First-principles data

- shorted capacitor of wurtzite Al0.67Sc0.33N (0001) on Pt(111) and under Nb-ended NbN(111), 8 cation planes thick, ordered alloy with zigzag chains of the rarer cation, fcc Pt and rock-salt NbN strained to fit the film, abrupt single-domain model: LDA on r2SCAN+rVV10 geometries (remark: not checked against measurements; the top electrode is strained by up to 5.0%; a band edge is near the Fermi level in r2SCAN+rVV10, so carriers may spill into the film; such voltages were far off in lab checks, mostly with the wrong sign) built-in bias V<sub>bi</sub> (TE minus BE electron barrier, D = 0) -1.08 V
- dissociation of adsorbed RhCl(PF₃)₂ into adsorbed Rh(PF₃)₂ and Cl on Zn-precovered Rh(111) (15.9 Zn atoms per nm²), slab cell with a surface area of 1.57 nm²: harmonic transition-state theory on r2SCAN+rVV10//rev-vdW-DF2 (remark: the same calculation in rev-vdW-DF2 missed its lab check on clean surfaces' barriers; it may split as it lands; the slab's lower magnetic state isn't used; may be too fast, as any rise to the separated fragments isn't counted) log10 of the forward rate coefficient in s⁻¹ at 200 °C 11.9, log10 of the forward rate coefficient in s⁻¹ at 300 °C 12.0, log10 of the forward rate coefficient in s⁻¹ at 400 °C 12.1
- beta-trisilicon tetranitride, Ag interstitial defect (Ag<sub>i</sub>), charge -2, spin 1/2, about Cs symmetry, nucleus: Ag with 6 N at 2.55 to 2.89 Å and 5 Si at 2.63 to 2.92 Å, part of the defect, 2.7 Å from the atom with the most spin: r2SCAN on HSE06 geometries (remark: transition-metal guests' couplings missed their lab check; this charge is never the stable one) silver-107 anisotropic hyperfine interaction parameter b (with A∥ = a + 2b) 2.97 MHz
- HfN (Fm-3m), Sn migration by the vacancy mechanism, on Hf's site, paired with a vacancy of Hf: PBEsol on r2SCAN geometries (remark: not checked against measurements; activation energies built on it missed their lab check) 3D migration barrier 4.22 eV, highest saddle-point energy for solute jumps, relative to the most stable solute–vacancy pair 1.65 eV
- hydrolysis of the Ge–Si bond in the SiGe cluster model Ge(SiH<sub>3</sub>)(OH)<sub>2</sub>-SiH<sub>3</sub> by H2O in aqueous solution, 6 further explicit waters, in pure water, direct path with no adduct: PBE0-D3(BJ)/SMD//B3LYP-D4 (remark: this method missed its lab check) Gibbs energy change ΔG for forming the prereaction complex from the separated reactants at 25 °C 4.8 kJ/mol, Gibbs free energy of the first transition state (Ge–O formation, Ge–Si cleavage and H transfer) relative to the separated reactants at 25 °C 141.9 kJ/mol, intermediate free energy referenced to the free reactants (bond broken, entering group bonded to the centre, 25 °C) 129.6 kJ/mol, Gibbs free energy of the product complex relative to the separated reactants at 25 °C -2.0 kJ/mol
- a-InGaO (In:Ga = 2:1), O atom (bonded to 3 In and 1 Ga; 2.47 Å from the defect) at interstitial H (charge -1; as H on metal; nearest metals In at 1.8 Å, In at 2.0 Å, In at 2.1 Å, Ga at 3.2 Å and In at 3.5 Å): r²SCAN (remark: such values missed their lab check; a learned potential made the glass; usually not the lowest form at this charge) C_Q(¹⁷O) -1.58 MHz, quadrupolar asymmetry 0.88
- clean InAs(001)-β2(2×4), reaction PH3(g) → PH2* + H* (dissociative adsorption) at the two atoms of one dimer (bare As and bare As), the dimer is a top one, 2.96 nm² cell: RPBE//r2SCAN+rVV10 (remark: r2SCAN+rVV10 missed its lab check on barriers) barrier height referenced to the adsorbed state 1.38 eV, transition state energy with respect to the isolated reactants 1.28 eV, reverse barrier relative to an intermediate state 1.31 eV
- amorphous Ga-Zn oxide (Ga:Zn = 1:5), Zn atom (bonded to 4 O; 1.87 Å from the defect) at an O vacancy (charge +2; the missing O was bonded to 4 Zn; nearest metals Zn at 1.9 Å, Zn at 2.0 Å, Zn at 2.3 Å, Zn at 2.4 Å and Ga at 2.9 Å): r²SCAN (remark: not checked against measurements; a learned potential made the glass; without the cell's charged background, about 0.2 eV higher per unit of positive charge; with the core hole its sign may differ) initial-state Zn 1s binding energy relative to the average for zinc in the defect-free film 0.57 eV, initial-state chemical shift of the Zn 1s XPS binding energy from the same atom's defect-free value 0.57 eV
- hydroxylated α-cristobalite SiO<sub>2</sub>(101) (single silanols, 4.9 OH/nm²), band of the O-H stretch of OH bonded to Hf (one mode per cell) at the reacting site after the step O-Hf(OMe)3* + H2O → O-Hf(OH)(OMe)2* + MeOH (earlier: Hf(OMe)4 monomer binds at O-H and loses OMe as MeOH), 1.6 nm² cell: rev-vdW-DF2 (remark: the product may have lower forms) average length of the bonds undergoing the stretching vibration 0.972 Å
- rhombohedral aluminium trifluoride, Er on the Al site (Er<sub>Al</sub>), with chemical potentials relative to the elements of 0 eV for Er and 0 eV for Al: r2SCAN with HSE06 band edges (remark: not converged with the cell's size; the guest's 4f shell is frozen; not checked against measurements) formation energy in the 0 charge state with the Fermi level at the valence band maximum -0.72 eV, midgap formation energy -0.72 eV
- 4H-SiC/SiO<sub>2</sub> heterostructure formed on the polar faces, Si atom (bonded to 3 C at 1.82 to 1.83 Å; 2.1 Å from the defect's centre; 6.1 Å into the 4H-SiC from the interface at the C face (000-1) of 4H-SiC) at a C vacancy (charge +2; 6.4 Å into the 4H-SiC from the interface at the Si face (0001) of 4H-SiC) in a stack: r2SCAN ΔSCF on HSE06 geometries (remark: atoms' shifts narrowly missed their lab check; one small model of the interface; the frozen core made Si's shifts 12% too large in test molecules) Si 2p XPS peak shift toward higher binding energy relative to the mean line inside defect-free 4H-SiC 1.07 eV
- a Si dangling bond (backed by two Ge and one O) near the interface of HfO2/SiO2 on Si0.75Ge0.25(001) strained to Si, 0.4 Å into the Si0.75Ge0.25 from interface 4, the lower (001) face of Si0.75Ge0.25 against SiO2, total charge 0, reaction: Si• + HF → Si-F + H: r2SCAN + harmonic transition-state theory (remark: one path at one site in one model; the released atom ends up bonded, not free; an end point may not be fully relaxed; more than one step, with one saddle converged; only H's modes are counted; no tunnelling; not checked against measurements) hydrogen-to-deuterium isotope effect on the backward reaction rate at 125 °C 2.5, hydrogen-to-deuterium isotope effect on the backward reaction rate at 400 °C 1.8